Simulation summary

compound; space group; system; functional; remark; ΔE_sub [eV]
hexagonal NbAu2; P6/mmm, #191; Zn incorporated on the Nb sublattice, 1 out of 9; PBEsol; doubtful; 1.13
monoclinic Ga4Al4AsSb7; Cm, #8; Ge incorporated on the Al sublattice (site 4 of 4), 1 out of 12; PBEsol; doubtful; 0.96
rhombohedral copper(I) nitrate; R-3c, #167; Ag incorporated on the Cu sublattice, 1 out of 8; PBEsol; -; 0.30
Cd7Se3Te4; R3m; Br substituting for Te (site 1 of 4), 1 in 12; PBEsol; -; 0.04
pyrochlore lutetium pyrogermanate; -; Al incorporated on the Ge sublattice, 1 out of 8; PET-OMat-S (machine-learned potential); -; -2.17
In4Ga2P3As3; Pm; Zn substituting for Ga (next to 1 As and 3 P), 1 in 4; optB88-vdW; doubtful: it includes the strain energy of another functional's geometry; 0.45
cubic Zr2AgS4; Fd-3m, #227; Cl incorporated on the S sublattice, 1 out of 32; r2SCAN; -; 0.24
A15 Nb3Pt; -; Gd incorporated on the Nb sublattice, 1 out of 24; PBEsol; -; 0.80
monoclinic Ca6PdAu5; C2/m, #12; Sr incorporated on the Ca sublattice (next to 6 Au and 2 Pd), 1 out of 18; r2SCAN; -; 0.22
tetragonal scheelite bismuth vanadate; I4_1/a, #88; P incorporated on the Bi sublattice, 1 out of 4; HSE06; -; 0.18
monoclinic Gd2O3; C2/m; Ce substituting for Gd (site 2 of 3), 1 in 12; PBEsol; -; 0.79
cubic indium nitride; F-43m, #216; P incorporated on the In sublattice, 1 out of 16; MACE-MPA-0 (machine-learned potential); -; -0.18
triclinic NbSeO5; P1, #1; Ta incorporated on the Nb sublattice (6-fold site), 1 out of 4; HSE06; -; -0.66
monoclinic YScTa2O8; C2, #5; S incorporated on the O sublattice (site 4 of 4), 1 out of 16; MACE-MPA-0+D3(BJ) (machine-learned potential); -; 4.24
rhombohedral K2H6PbO6; R-3, #148; S incorporated on the O sublattice, 1 out of 24; r2SCAN; -; 2.30
cubic PtPd6Ag; Fm-3m, #225; Fe incorporated on the Pd sublattice, 1 out of 24; vdW-DF-C09; doubtful: it includes the strain energy of another functional's geometry; -0.33
Zr6NO; P-31c; P substituting for O, 1 in 4; r²SCAN+D3(BJ)-ATM; -; 3.77
trigonal Al3PAsSb; P3m1, #156; Ge incorporated on the Sb sublattice, 1 in every 4, with +2.4% equibiaxial strain parallel to (0001) in the ordered crystal's frame; PBEsol; -; 0.68
tetragonal Ti2Pt9Ge; P4/mmm, #123; Ni incorporated on the Pt sublattice (site 1 of 4), 1 out of 18; PBEsol; -; 0.06
Pd7ZnAs2Te2; I4/mmm; Bi substituting for As, 1 in 4; r2SCAN; -; 0.61
tetragonal Sr2MgAu4Si3; P-4m2, #115; Ge incorporated on the Si sublattice (4-fold site), 1 out of 12; HSE06; -; -0.21
W3O8; P2/c; Nb substituting for W (site 1 of 2), 1 in 12; PBEsol; -; -2.19
La2PdAl2; C2/m; Ga substituting for Al (4-fold site), 1 in 12; r²SCAN+rVV10; -; -0.23
rhombohedral Cd2Zn2Se3Te; R3m, #160; In incorporated on the Cd sublattice (site 1 of 2), 1 out of 8; PBEsol; -; 0.79